DFT results

Al2GaInO6 in R3, #146, neutral gallium on the indium site (Ga_In), 40 atoms per supercell / HSE06@PBE / theoretical largest energy gap near the Fermi level: 4.515 eV / theoretical E_LUMO − E_HOMO: 4.515 eV
Al3As5In3P in P3m1, #156, neutral arsenic on the indium site (As_In) (site 3 of 3), 36 atoms per supercell / HSE06 / theoretical largest energy gap near the Fermi level: 1.040 eV / theoretical E_LUMO − E_HOMO: 1.040 eV
TaNbO5 in P2/m / r2SCAN / theoretical largest energy gap near the Fermi level: 3.325 eV / theoretical E_LUMO − E_HOMO: 3.325 eV
smithsonite (zinc(II) carbonate) / PBE0@PBE / theoretical largest energy gap near the Fermi level: 6.697 eV / theoretical E_LUMO − E_HOMO: 6.697 eV